First-principles data

We ran rev-vdW-DF2 on SiCl2I adsorbed on Si-terminated NbSi2(10-12) and found that its d<sub>min</sub>(Si–Nb), adsorbate Si to surface Nb is 2.58 Å, its d<sub>min</sub>(I–Si), adsorbate I to surface Si is 3.06 Å, its d<sub>min</sub>(I–Nb), adsorbate I to surface Nb is 3.11 Å, its d(Cl–Si) in the adsorbate is 2.10 Å and its d(Si–I) in the adsorbate is 2.72 Å.